{"formula": "In4AlAs3Sb2", "sg": "R3m", "case": "-0.75% biaxial strain in the (0001) plane", "xc": "MACE-MPA-0 (machine-learned potential)", "lowest optical-branch frequency at the BZ center (negative for an imaginary mode) [cm⁻¹]": 26.67}
{"formula": "PdTa2", "sg": "Fmmm", "xc": "DFT (PBEsol)", "lowest optical-branch frequency at the BZ center (negative for an imaginary mode) [cm⁻¹]": 87.07}
{"formula": "AuSbSe2", "sg": "R-3m", "xc": "PET-OMAD-S (machine-learned potential)", "lowest optical-branch frequency at the BZ center (negative for an imaginary mode) [cm⁻¹]": 32.66}
{"formula": "ordered Sn0.25Ge0.75S", "sg": "Pm", "case": "+2.4% biaxial strain in the (001) plane", "xc": "r2SCAN+rVV10", "lowest optical-branch frequency at the BZ center (negative for an imaginary mode) [cm⁻¹]": 47.68}
{"formula": "Al2Co5La", "sg": "I4/mmm", "xc": "PET-OMat-S (machine-learned potential)", "lowest optical-branch frequency at the BZ center (negative for an imaginary mode) [cm⁻¹]": 55.47}
{"formula": "YPSe4", "sg": "P-1", "case": "at 0.5 GPa", "xc": "rVV10", "lowest optical-branch frequency at the BZ center (negative for an imaginary mode) [cm⁻¹]": 51.51}
{"formula": "Nb2Ni4Al3Ge3", "sg": "I4/mmm", "xc": "r2SCAN meta-GGA", "lowest optical-branch frequency at the BZ center (negative for an imaginary mode) [cm⁻¹]": 85.44}
{"formula": "Al3Rh2", "sg": "P-3m1", "case": "on the lattice of Pt2Al3", "xc": "DFT (PBEsol)", "lowest optical-branch frequency at the BZ center (negative for an imaginary mode) [cm⁻¹]": 156.9}